DFT results

Formula  Case  Theory  Remark  Result
low-density amorphous InGaZnO4 (4.75 g/cm³)  In atom (bonded to 5 O; 3.73 Å from the defect) at interstitial H (charge +1; as a hydroxyl; nearest metals Ga at 2.4 Å, In at 2.7 Å, Zn at 2.9 Å, In at 2.9 Å and Zn at 3.2 Å)  DFT (r2SCAN)  such values missed their lab check, which had only other elements; a learned potential made the glass  quadrupole coupling C_Q of ¹¹⁵In 234 MHz; field-gradient asymmetry η 0.71
amorphous In2O3  In atom (bonded to 6 O; 2.51 Å from the defect) at interstitial H (charge +1; as a hydroxyl; nearest metals In at 2.5 Å, In at 2.5 Å, In at 2.6 Å, In at 2.7 Å and In at 2.8 Å)  LAK on r2SCAN geometries  such values missed their lab check, which had only other elements; a learned potential made the glass  quadrupole coupling C_Q of ¹¹⁵In -228 MHz
amorphous In-Zn oxide (In:Zn = 5:1)  In atom (bonded to 5 O at 2.07 to 2.38 Å), defect-free, quenched sample 1  DFT (r2SCAN)  such values missed their lab check, which had only other elements; a learned potential made the glass  quadrupole coupling C_Q of ¹¹⁵In -231 MHz; field-gradient asymmetry η 0.61
amorphous In-Ga-Zn-O (In:Ga:Zn = 2:1:1)  In atom (bonded to 5 O; 3.45 Å from the defect) at interstitial H (charge -1; as H on metal; nearest metals In at 1.8 Å, Ga at 2.4 Å, In at 2.6 Å, In at 3.2 Å and Zn at 3.4 Å)  DFT (r2SCAN)  such values missed their lab check, which had only other elements; a learned potential made the glass; usually not the lowest form at this charge; includes a lasting rearrangement of the glass  quadrupole coupling C_Q of ¹¹⁵In -139 MHz; field-gradient asymmetry η 0.48
amorphous InZnO_x (In/Zn = 1/3)  In atom (with a share of the trapped electrons; neighbours O at 2.09, 2.22, 2.28 and 2.34 Å; nearest metal In at 2.88 Å; 2.95 Å from the defect) at interstitial H (charge -1; as a hydroxyl; nearest metals Zn at 2.3 Å, Zn at 2.3 Å, Zn at 2.4 Å, Zn at 2.5 Å and Zn at 2.7 Å)  HSE06 on r2SCAN geometries  such values missed their lab check, which had only other elements; a learned potential made the glass; it may ionize in a larger cell; metals trap two of the electrons, and in HSE06 such forms are almost never as stable as charge +1; includes a lasting rearrangement of the glass  quadrupole coupling C_Q of ¹¹⁵In -326 MHz; field-gradient asymmetry η 0.50
amorphous In-Ga-Zn-O (In:Ga:Zn = 4:2:3)  In atom (bonded to 5 O; 3.92 Å from the defect) at an O vacancy holding one H (charge -1; as H on metal; the missing O was bonded to 1 In, 1 Ga and 1 Zn; nearest metals Ga at 1.4 Å, In at 1.8 Å, Zn at 2.2 Å, In at 3.2 Å and Zn at 3.3 Å)  LAK on r2SCAN geometries  such values missed their lab check, which had only other elements; a learned potential made the glass; it may ionize in a larger cell; metals trap two of the electrons, and in HSE06 such forms are almost never as stable as charge +1  quadrupole coupling C_Q of ¹¹⁵In -185 MHz
amorphous In-Ga-Zn-O (In:Ga:Zn = 1:3:2)  In atom (bonded to 5 O at 2.08 to 2.30 Å), pristine structure from quench run 5  LAK on r2SCAN geometries  such values missed their lab check, which had only other elements; a learned potential made the glass; the sign means little, as η is near 1  quadrupole coupling C_Q of ¹¹⁵In -270 MHz
amorphous In-Ga-Zn-O (In:Ga:Zn = 1:3:6)  In atom (with a share of the trapped electrons; neighbours O at 2.19, 2.19, 2.25, 2.25 and 2.28 Å; nearest metal Zn at 3.01 Å; 3.05 Å from the defect) at interstitial H (charge -1; as a hydroxyl; nearest metals Ga at 2.3 Å, Zn at 2.4 Å, Zn at 2.7 Å, Zn at 2.8 Å and In at 3.0 Å)  DFT (r2SCAN)  such values missed their lab check, which had only other elements; a learned potential made the glass; metals trap two of the electrons, and in HSE06 such forms are almost never as stable as charge +1  quadrupole coupling C_Q of ¹¹⁵In -82 MHz; field-gradient asymmetry η 0.50